Simulation summary

Within r2SCAN-D4/SMD//B3LYP-D4 with no outer waters, the aqueous conversion of [Ge(C9H6NO)(OH)3] (trigonal bipyramidal, singlet, ligand bound by 1 phenolic O and 1 ring N) to [Ge(C9H6NO)(OH)3(H2O)] (octahedral, singlet, ligand bound by 1 phenolic O and 1 ring N) (balanced by liquid water; ligand, in any protonation state: 8-hydroxyquinolinate) (remark: not checked against measurements) is found to have a standard Gibbs energy change at 25 °C of 13.7 kJ/mol. Within LC-ωPBE-D3(BJ)/SMD//B3LYP-D4 with no outer waters, the aqueous conversion of [Mn(C4H3O6)(H2O)3]⁻ (octahedral, sextet, ligand bound by 1 alcohol O and 2 carboxyl O, protonated at alcohol O) to [Mn(C4H4O6)(OH)(H2O)3]⁻ (octahedral, sextet, ligand bound by 2 carboxyl O, protonated at alcohol O ×2) (balanced by liquid water; ligand, in any protonation state: L-tartrate) (remark: not checked against measurements) is found to have a standard Gibbs energy change at 25 °C of 11.8 kJ/mol. Within PBE0-D3(BJ)/SMD//B3LYP-D4 with no outer waters, the aqueous conversion of [Au(SO4)2(H2O)2]⁻ (square planar, singlet, ligand bound by 2 sulfuryl O) to [Au(HSO4)(SO4)(OH)]⁻ (square planar, singlet, ligand bound by 3 sulfuryl O, protonated at sulfuryl O) (balanced by liquid water; ligand, in any protonation state: sulfate) (remark: not checked against measurements) is found to have a standard Gibbs energy change at 25 °C of 3.6 kJ/mol. the aqueous conversion of [Mn(C6H6O7)(H2O)3] (octahedral, sextet, ligand bound by 1 alcohol OH and 2 carboxyl O, protonated at carboxyl O and coordinated alcohol O) to [Mn(C6H6O7)(H2O)5] (octahedral, sextet, ligand bound by 1 carboxyl O, protonated at alcohol O and carboxyl O) (balanced by liquid water; ligand, in any protonation state: citrate) was studied in ωB97M-V/SMD//B3LYP-D4 with no outer waters (remark: not checked against measurements), where its standard Gibbs energy change at 25 °C equals 15.7 kJ/mol. Within PBE0-D3(BJ)/SMD//B3LYP-D4 with no outer waters, the aqueous conversion of [LaCl2(OH)(H2O)4] (distorted pentagonal bipyramidal, singlet) to [LaCl2(OH)(H2O)5] (dodecahedral, singlet) (balanced by liquid water) (remark: not checked against measurements) is found to have a standard Gibbs energy change at 25 °C of 7.2 kJ/mol. Within PBE0-D3(BJ)/SMD//B3LYP-D4 with no outer waters, the aqueous conversion of [Ti(C6H4O2)(OH)(H2O)4]⁺ (pentagonal bipyramidal, singlet, ligand bound by 2 phenolic O) to [Ti(C6H5O2)(OH)2(H2O)3]⁺ (octahedral, singlet, ligand bound by 1 phenolic O, protonated at phenolic O) (balanced by liquid water; ligand, in any protonation state: catecholate) (remark: not checked against measurements) is found to have a standard Gibbs energy change at 25 °C of -12.7 kJ/mol. the aqueous conversion of [Fe(C10H13N2O8)(H2O)] (distorted octahedral, sextet, ligand bound by 2 amine N and 3 carboxyl O, protonated at carboxyl O) to [Fe(C10H13N2O8)] (octahedral, sextet, ligand bound by 2 amine N and 4 carboxyl O, protonated at carboxyl O) (balanced by liquid water; ligand, in any protonation state: ethylenediaminetetraacetate) was studied in LC-ωPBE-D3(BJ)/SMD//B3LYP-D4 with no outer waters (remark: not checked against measurements), where its standard Gibbs energy change at 25 °C equals -9.4 kJ/mol. the aqueous conversion of [Sn(C3H2O4)(OH)3(H2O)]⁻ (distorted octahedral, singlet, ligand bound by 2 carboxyl O) to [Sn(C3H2O4)(OH)3(H2O)2]⁻ (octahedral, singlet, ligand bound by 1 carboxyl O) (balanced by liquid water; ligand, in any protonation state: malonate) was studied in LC-ωPBE-D3(BJ)/SMD//B3LYP-D4 with no outer waters (remark: not checked against measurements), where its standard Gibbs energy change at 25 °C equals 34.6 kJ/mol. the aqueous conversion of [Zr(C5H7O2)2(OH)2] (distorted octahedral, singlet, ligand bound by 4 carbonyl O) to [Zr(C5H7O2)2(OH)2(H2O)] (pentagonal bipyramidal, singlet, ligand bound by 4 carbonyl O) (balanced by liquid water; ligand, in any protonation state: acetylacetonate) was studied in LC-ωPBE-D3(BJ)/SMD//B3LYP-D4 with no outer waters (remark: not checked against measurements), where its standard Gibbs energy change at 25 °C equals 20.5 kJ/mol. the aqueous conversion of [ReO3(C3H3O4)(H2O)2] (distorted octahedral, singlet, ligand bound by 1 carboxyl O, protonated at carboxyl O) to [ReO3(C3H3O4)(H2O)] (octahedral, singlet, ligand bound by 2 carboxyl O, protonated at carboxyl O) (balanced by liquid water; ligand, in any protonation state: malonate) was studied in LC-ωPBE-D3(BJ)/SMD//B3LYP-D4 with no outer waters (remark: not checked against measurements), where its standard Gibbs energy change at 25 °C equals -5.2 kJ/mol. the aqueous conversion of [NbO(C2H4NO2)(C2H5NO2)(OH)2] (distorted octahedral, singlet, ligand bound by 1 amine N and 2 carboxyl O, protonated at amine N) to [NbO(C2H4NO2)2(OH)(H2O)] (pentagonal bipyramidal, singlet, ligand bound by 2 amine N and 2 carboxyl O) (balanced by liquid water; ligand, in any protonation state: glycinate) was studied in r2SCAN-D4/SMD//B3LYP-D4 with no outer waters (remark: not checked against measurements), where its standard Gibbs energy change at 25 °C equals 9.2 kJ/mol. Within ωB97M-V/SMD//B3LYP-D4 with 12 explicit outer waters and a learned potential's vibrations, the aqueous conversion of [La(HSO4)(H2O)7]²⁺ (square antiprismatic, singlet, ligand bound by 1 sulfuryl O, protonated at sulfuryl O) to [La(HSO4)(H2O)8]²⁺ (capped square antiprismatic, singlet, ligand bound by 1 sulfuryl O, protonated at sulfuryl O) (balanced by liquid water; ligand, in any protonation state: sulfate) (remark: not checked against measurements; unsure by about 10 kJ/mol) is found to have a standard Gibbs energy change at 25 °C of 3.0 kJ/mol.